Simulation summary

Calculations on S (#14) (at a pressure of 2 GPa) with vdW-DF yield an electron effective mass of 1.26 electron masses. Calculations on CuIr3Zr2Si4 (#115) (+3% (001) biaxial strain) with DFT-HSE06 yield a calculated band gap of 0.00 eV. Calculations on MoSSe (#156) with rev-vdW-DF2 yield a formation energy of -0.85 eV per atom. With HISS, we obtain for wurtzite ZnS (P63mc) a calculated smallest direct gap of 3.992 eV and an energy relative to the P3m1 structure of 2.86 meV/atom. In experiments on ZnS (P63mc), the band gap is 3.91 eV (2H, 2 K, gap at Gamma). With optB88-vdW, we obtain for Al2CuPt (#44) (constrained to the NiCuAl2 lattice) a density of states within about 0.2 eV of the Fermi level of 0.331 states/eV per atom and a mean Fermi velocity of 7.529 10⁵ m/s. Calculations on ordered InAs0.5Sb0.5 (#39) with DFT-PBEsol yield a formation energy of -0.12 eV per atom. With PBEsol0, we obtain for Bi2Ba2O5 (#14) a calculated smallest direct gap of 3.642 eV and a median energy of the optical transitions of 8.134 eV. Calculations on C4H6N4O3S2 (P-1) (at 3 GPa) with HSE06+D3 yield a longest distance from H to its first shell of neighbours of 1.091 Å and a change in volume of -12.71 %. With SOGGA, we obtain for Ga2Pd4Mg3 (#164) (-2.4% (0001) biaxial strain) a volume of 14.6 Å³ per atom. With rVV10, we obtain for C9H5N (#2) (-1.5% (010) biaxial strain) an energy relative to the unstrained cell of 1.078 meV/atom and a mean in-plane stress, positive in tension of -1.144 GPa. With MACE-MPA-0 (machine-learned potential), we obtain for Co5Hf4Mg (#123) a formation energy of -0.34 eV per atom. Calculations on C2H6Zn (#14) (at a pressure of 1 GPa) with HSE06+D3(BJ) yield a calculated band gap of 5.53 eV. With OFR2, we obtain for Mo2W4NbTa (#115) (remark: doubtful: it includes the strain energy of another functional's geometry) a formation energy of -0.10 eV per atom. Calculations on GaAl2Sc2N5 (#166) with DFT-HSE06 yield a formation energy of -1.31 eV per atom. With M05-2X, we obtain for C10H6S2 (P-1) a calculated smallest direct gap of 5.662 eV. Calculations on InAuNb (#194) (constrained to the NbAuAl lattice) with PET-MAD-S 1.6 (machine-learned potential) yield a shear modulus (Hill average) of 82.38 GPa, a Young's modulus (Hill average) of 219.7 GPa, an elastic constant C11 of 380.0 GPa, an elastic constant C12 of 216.3 GPa, an elastic constant C13 of 130.7 GPa and an elastic constant C33 of 303.4 GPa. Calculations on ZrSi3C2Ge2 (#115) with GFN1-xTB (tight binding) (remark: doubtful: it relaxed to a cell whose proportions differ from the given one's by over 8%) yield a density of states within about 0.2 eV of the Fermi level of 0.601 states/eV per atom. With DFT-PBEsol, we obtain for CrAgCuO4 (#82) a hole mass (harmonic mean over directions) of 1.046 m_e. Calculations on PbSn4S2Te3 (I4/mmm) with optB88-vdW yield a calculated band gap of 0.00 eV. With DFT-PBEsol, we obtain for Ru2ScGeSi (#107) a density of states within about 0.2 eV of the Fermi level of 0.594 states/eV per atom. Calculations on TiZr2Se3Te2S (Cm) with rev-vdW-DF2 yield a density of states within about 0.2 eV of the Fermi level of 0.287 states/eV per atom. Calculations on C3H12AlN (#160) with HSE06+D3(BJ) (remark: doubtful) yield a hole mass (harmonic mean over directions) of 3.507 m_e. Calculations on VLuNO (#123) with WC (remark: doubtful: it includes the strain energy of another functional's geometry) yield a formation energy of -2.04 eV per atom. Calculations on Sn2TaZrS8 (#10) (+1.2% (100) biaxial strain) with SCAN+rVV10 yield a density of states within about 0.4 eV of the Fermi level of 0.203 states/eV per atom, an energy relative to the unstrained cell of 1.659 meV/atom and a mean in-plane stress, positive in tension of 0.901 GPa.